formula, space group, theory, result
TlPO3, P-421c, r2SCAN, elastic stiffness C11 43.9 GPa; elastic stiffness C12 15.0 GPa; elastic stiffness C13 19.8 GPa; elastic stiffness C33 35.1 GPa; elastic stiffness C44 3.1 GPa; elastic stiffness C66 14.8 GPa
La2 O1 S2, Pnma, r2SCAN, elastic stiffness C44 24.7 GPa; elastic stiffness C55 28.0 GPa; elastic stiffness C66 23.8 GPa
As2 S1 Se2, P1̄, r²SCAN+rVV10, elastic stiffness C24 1.3 GPa; elastic stiffness C25 0.5 GPa; elastic stiffness C26 -0.1 GPa; elastic stiffness C34 -1.8 GPa; elastic stiffness C35 0.8 GPa; elastic stiffness C36 -1.0 GPa
Cu4Au3Zn2, P-1, r2SCAN, elastic stiffness C44 30.1 GPa; elastic stiffness C55 26.8 GPa; elastic stiffness C66 45.6 GPa; elastic stiffness C14 3.7 GPa; elastic stiffness C15 -19.2 GPa; elastic stiffness C16 2.1 GPa
intermetallic Zr₂PdAl₆, P3̄m1, r2SCAN, elastic stiffness C11 209 GPa; elastic stiffness C12 59.6 GPa; elastic stiffness C13 90.0 GPa; elastic stiffness C33 168 GPa; elastic stiffness C44 52.5 GPa; elastic stiffness C14 -0.5 GPa
strontium tin arsenide Sr₃Sn₂As₄, P2₁/c, r²SCAN+rVV10, elastic stiffness C46 7.2 GPa
K2 O6 P1 Sb1, Pnma, r2SCAN, elastic stiffness C11 79.0 GPa; elastic stiffness C12 28.5 GPa; elastic stiffness C13 24.7 GPa; elastic stiffness C22 182 GPa; elastic stiffness C23 14.8 GPa; elastic stiffness C33 55.7 GPa
cesium iridium oxide Cs₄IrO₄, C2/m, r2SCAN, elastic stiffness C44 10.9 GPa; elastic stiffness C55 11.1 GPa; elastic stiffness C66 9.7 GPa; elastic stiffness C15 6.0 GPa; elastic stiffness C25 2.2 GPa; elastic stiffness C35 9.8 GPa
C₆H₇N₃OS, P1̄, r²SCAN+rVV10, elastic stiffness C45 -1.8 GPa; elastic stiffness C46 -3.3 GPa; elastic stiffness C56 -0.5 GPa
intermetallic Ba₂MgAl, Imm2, r2SCAN, elastic stiffness C11 28.6 GPa; elastic stiffness C12 12.6 GPa; elastic stiffness C13 16.8 GPa; elastic stiffness C22 43.7 GPa; elastic stiffness C23 10.9 GPa; elastic stiffness C33 28.2 GPa
C₁₀H₁₀Br₆N₂O₂U, P1̄, r²SCAN+rVV10, elastic stiffness C11 20.3 GPa; elastic stiffness C12 8.9 GPa; elastic stiffness C13 9.4 GPa; elastic stiffness C22 21.7 GPa; elastic stiffness C23 14.7 GPa; elastic stiffness C33 17.3 GPa
CdC₂O₄·3H₂O, P1̄, r²SCAN+rVV10, elastic stiffness C11 87.7 GPa; elastic stiffness C12 22.8 GPa; elastic stiffness C13 23.5 GPa; elastic stiffness C22 47.0 GPa; elastic stiffness C23 24.8 GPa; elastic stiffness C33 38.0 GPa